Calculated properties

| formula | space group | method | remark | result |
|---|---|---|---|---|
| Tl3Sc2PaTe6 | C2/m | r²SCAN+rVV10 | - | nearest-neighbour Sc–Te distance 2.96 Å; nearest-neighbour Pa–Te distance 3.09 Å; nearest-neighbour Tl–Te distance 3.36 Å |
| FeAl6 | Cmcm | DFT (r2SCAN) | - | bulk elastic modulus 119 GPa |
| C14H11Cl3N4O2 | P-1 | r²SCAN+rVV10 | - | electron effective mass 13.00 m_e |
| RbGeVTe3 | P21/m | r²SCAN+rVV10 shifted to the HSE06 gap | - | refractive index in the long-wavelength limit 3.46; electronic part of the relative permittivity (ε_el) 12.0; RI at 589 nm 3.22; birefringence Δn at long wavelengths 1.189; 589 nm birefringence 0.776; direct-transition absorption onset at α = 1 × 10⁴ cm⁻¹ 0.70 eV |
| TlZnPuS3 | Cmcm | r²SCAN+rVV10 | - | magnitude of m_s(Pu) with SOC 4.56 Bohr magnetons; net μ_spin (SOC) 4.85 μB per formula unit |
| MgGa2 | Pbam | DFT (r2SCAN) | - | free-carrier plasma frequency 4.68 eV; root-mean-square Fermi velocity 7.60 ×10⁵ m/s; product of resistivity and mean free path 18.6 ×10⁻¹⁶ Ω m²; lowest plasma frequency ω_p 3.29 eV; largest principal value of ω_p 6.18 eV; ρλ product along the best axis 12.0 ×10⁻¹⁶ Ω m² |
| ScIr3 | I4/mmm | DFT (r2SCAN) | - | (ρλ)_max (worst transport axis) 25.0 ×10⁻¹⁶ Ω m² |
| Rh2Pt2Zn | C2/m | DFT (r2SCAN) | - | Bader volume averaged over Rh sites 14.2 Å³; Bader volume averaged over Pt sites 16.4 Å³; Bader volume averaged over Zn sites 10.1 Å³ |
| La5Co2Au2 | P-1 | DFT (r2SCAN) | - | V/N 26.5 Å^3/atom |
| Hf2NbSi2 | P4/mbm | DFT (r2SCAN) | metallic, and in good metals electrons carry most of the heat | B/G ratio 1.43; longitudinal acoustic velocity 5.77 km/s; S-wave velocity V_S 3.47 km/s; average sound velocity 3.84 km/s; Debye temperature (Θ_D) 443 K; minimum lattice contribution to the thermal conductivity 1.1 W/(m·K) |
| LaPaSi2O8 | I-4m2 | DFT (r2SCAN) | - | V/N 13.1 Å^3/atom |
| ScZr2Cu | I4/mmm | DFT (r2SCAN) | - | avg. Bader charge (Sc) 1.33 e; avg. Bader charge (Zr) 0.04 e; avg. Bader charge (Cu) -1.41 e |
| NaMgP | P4/nmm | DFT (r2SCAN) | - | calculated band-gap energy 2.36 eV |
| MgPt6Al5 | C2/m | DFT (r2SCAN) | metallic, and in good metals electrons carry most of the heat | B/G ratio 3.33; longitudinal acoustic velocity 4.55 km/s; S-wave velocity V_S 2.11 km/s; average sound velocity 2.37 km/s; Debye temperature (Θ_D) 289 K; minimum lattice contribution to the thermal conductivity 0.82 W/(m·K) |
| RbOsSbO6 | Imma | DFT (r2SCAN) | - | magnetization M 0.00 μB/atom |
| Li5OsO5 | C2/m | r²SCAN shifted to the HSE06 gap | - | refractive index in the long-wavelength limit 2.18; electronic part of the relative permittivity (ε_el) 4.76; RI at 589 nm 2.41; birefringence Δn at long wavelengths 0.518; 589 nm birefringence 0.892; direct-transition absorption onset at α = 1 × 10⁴ cm⁻¹ 2.75 eV |